Q: What does PBE+D3(BJ) give for an ultrathin sheet of 1T-TaS2 in P-3m1 (3 monolayers)?
A: The average nearest-neighbour interatomic distance is 2.468 Å, the out-of-plane distance between the outermost atoms is 14.69 Å and the average layer spacing d_avg is 5.798 Å.

Q: What does PBEsol give for the (11-20) surface of ScZnAlO4 in R3m (6.4 Å film)?
A: The average nearest-neighbour interatomic distance is 1.880 Å, the height difference between the highest and lowest nuclei in the film is 5.168 Å and the shortest interatomic distance is 1.767 Å.

Task: estimate the PBE result for the (100) surface plane of GeHfO4 in Cmmm (9.8 Å thick film).
Answer: average nearest-neighbour interatomic distance 1.914 Å, height difference between the highest and lowest nuclei in the film 9.159 Å and shortest interatomic distance 1.807 Å

Task: estimate the PBEsol result for the (111) surface plane of L12 Fe3Al (6.2 Å thick film).
Answer: average nearest-neighbour interatomic distance 2.474 Å, height difference between the highest and lowest nuclei in the film 4.492 Å and shortest interatomic distance 2.454 Å

Task: estimate the PBE result for the (100) surface of PdNi in C2/m (4.3 Å film).
Answer: average nearest-neighbour interatomic distance 2.523 Å, height difference between the highest and lowest nuclei in the film 2.319 Å and shortest interatomic distance 2.431 Å

Task: estimate the r2SCAN result for the (11-20) surface of Mg4SSe3 in P-6m2 (11.1 Å film).
Answer: average nearest-neighbour interatomic distance 2.527 Å, height difference between the highest and lowest nuclei in the film 9.266 Å and shortest interatomic distance 2.434 Å

Task: estimate the PBE+D3(BJ) result for an ultrathin sheet of Bi2Te3 in R-3m (2 monolayers).
Answer: average nearest-neighbour interatomic distance 3.096 Å, out-of-plane distance between the outermost atoms 17.67 Å and average layer spacing d_avg 10.13 Å

Task: estimate the PBE result for the (101) surface plane of C16 NiZr2 in I4/mcm (4.1 Å thick film).
Answer: average nearest-neighbour interatomic distance 2.518 Å, height difference between the highest and lowest nuclei in the film 2.462 Å and shortest interatomic distance 2.445 Å

Q: What does PBEsol give for the (0001) surface plane of alpha-quartz SiO2 (9.1 Å thick film)?
A: The average nearest-neighbour interatomic distance is 1.593 Å, the height difference between the highest and lowest nuclei in the film is 8.165 Å and the shortest interatomic distance is 1.520 Å.

Task: estimate the PBEsol result for the (010) surface plane of AlIn2As2Sb in Imm2 (6.5 Å thick film).
Answer: average nearest-neighbour interatomic distance 2.610 Å, height difference between the highest and lowest nuclei in the film 4.955 Å and shortest interatomic distance 2.510 Å

Task: estimate the PBE+D3(BJ) result for an ultrathin sheet of As2O3 in P21/c (2 monolayers).
Answer: average nearest-neighbour interatomic distance 1.818 Å, out-of-plane distance between the outermost atoms 6.926 Å and average layer spacing d_avg 4.420 Å

Q: What does PBEsol give for the (100) surface plane of Cu2LaSi2 in I4/mmm (8.2 Å thick film)?
A: The average nearest-neighbour interatomic distance is 2.498 Å, the height difference between the highest and lowest nuclei in the film is 6.322 Å and the shortest interatomic distance is 2.325 Å.

Task: estimate the PBEsol result for an ultrathin sheet of Sb2Se2S.
Answer: average nearest-neighbour interatomic distance 2.580 Å, out-of-plane distance between the outermost atoms 6.870 Å, lattice parameter a 3.889 Å, lattice parameter b 14.10 Å, average S nearest-neighbor distance 2.506 Å and average Se nearest-neighbor distance 2.637 Å

Q: What does PBEsol give for the (11-20) surface plane of TiIn2MgN4 in P-6m2 (8.8 Å thick film)?
A: The average nearest-neighbour interatomic distance is 2.009 Å, the height difference between the highest and lowest nuclei in the film is 7.516 Å and the shortest interatomic distance is 1.761 Å.

Q: What does PBEsol give for a film with its surfaces parallel to the (001) planes of HfO2 (thickness ≈ 10 Å, S substituted for the outermost O)?
A: The average nearest-neighbour interatomic distance is 2.137 Å, the out-of-plane distance between the outermost atoms is 9.931 Å and the first-neighbor distance from a substitutional site to the film's host atoms is 2.539 Å.

Task: estimate the PBEsol result for the (11-20) surface plane of ordered Cd0.75Zn0.25Se in P3m1 (4.2 Å thick film).
Answer: average nearest-neighbour interatomic distance 2.490 Å, height difference between the highest and lowest nuclei in the film 2.670 Å and shortest interatomic distance 2.369 Å

Task: estimate the PBE result for the (010) surface plane of ordered Sc0.75In0.25N in C2/m (4.9 Å thick film).
Answer: average nearest-neighbour interatomic distance 2.188 Å, height difference between the highest and lowest nuclei in the film 3.395 Å and shortest interatomic distance 2.091 Å

Q: What does PBE give for the (10-10) surface plane of AlCrTiC in P-3m1 (12.8 Å thick film) (remark: doubtful)?
A: The average nearest-neighbour interatomic distance is 2.155 Å, the height difference between the highest and lowest nuclei in the film is 11.88 Å and the shortest interatomic distance is 1.897 Å.

Task: estimate the PBE result for the (11-20) surface plane of Li3As in P6/mmm (9.0 Å thick film).
Answer: average nearest-neighbour interatomic distance 2.459 Å, height difference between the highest and lowest nuclei in the film 6.761 Å and shortest interatomic distance 2.400 Å

Task: estimate the PBE result for the (010) surface of Ag2O3 in Fdd2 (12.9 Å film).
Answer: average nearest-neighbour interatomic distance 1.992 Å, height difference between the highest and lowest nuclei in the film 11.69 Å and shortest interatomic distance 1.963 Å

Task: estimate the PBEsol result for the (010) surface plane of CoCdF4 in Cmmm (13.9 Å thick film).
Answer: average nearest-neighbour interatomic distance 2.058 Å, height difference between the highest and lowest nuclei in the film 13.10 Å and shortest interatomic distance 1.978 Å

Q: What does PBE give for the (110) surface of L10 MnGa in P4/mmm (3.8 Å film)?
A: The average nearest-neighbour interatomic distance is 2.652 Å, the height difference between the highest and lowest nuclei in the film is 2.153 Å and the shortest interatomic distance is 2.652 Å.

Q: What does PBEsol give for the (100) surface of SnPtTe4 in C2/m (21.9 Å film)?
A: The average nearest-neighbour interatomic distance is 2.752 Å, the height difference between the highest and lowest nuclei in the film is 19.60 Å and the shortest interatomic distance is 2.687 Å.

Task: estimate the LDA result for the (110) surface plane of zinc blende TaC (6.7 Å thick film).
Answer: average nearest-neighbour interatomic distance 2.013 Å, height difference between the highest and lowest nuclei in the film 5.127 Å and shortest interatomic distance 1.997 Å